DFT results

Cu6SeS3 (R3, rhombohedral) | r²SCAN | density of states within about 0.4 eV of the Fermi energy: 0.704 states/eV per atom | largest normal-mode wavenumber at the simulation cell's Brillouin-zone center: 299.0 cm-1 | alloy formation enthalpy from the R32 parent compounds Cu3S2 and Cu3Se2: 3.679 meV/atom
Mn3AsTe4 (I-42m, tetragonal) | PBEsol (remark: not the ground state) | formation energy per atom: 0.24 eV per atom
In2CdF4 (I4/mmm), +2.4% biaxial strain in the (001) plane | HSE06 | theoretical VBM–CBM gap: 1.32 eV
RuLiF6 (P312, trigonal), biaxial ε∥ = +2.4%, (0001) plane | SevenNet-l3i5+D3(BJ) (machine-learned potential) | frequency of the lowest Γ-point optical mode (negative values denote imaginary frequencies): 108.2 cm-1
InAg2Mg (Fm-3m, cubic) | PBEsol | density of states within about 0.2 eV of the Fermi energy: 0.206 states/eV per atom | Fermi-surface average of vF: 14.09 10⁵ m/s | isotropically averaged Drude plasma energy: 7.652 eV | ρ × λ (directional average): 11.81 10⁻¹⁶ Ω m²
In2SbGaAlAs5 (Cm, monoclinic) | B3LYP | theoretical VBM–CBM gap: 0.99 eV
tetragonal silver tetraiodocadmate (I-42m, tetragonal), biaxial ε∥ = +2.4%, (100) plane | PET-OMat-S (machine-learned potential) | ΔE vs. the undeformed cell: 1.682 meV/atom | mean biaxial stress (tension positive): 0.281 GPa
Ni5Ag (Pmmm, orthorhombic), in the AgCu5 lattice | HSEsol | net magnetization: 0.74 Bohr magnetons per atom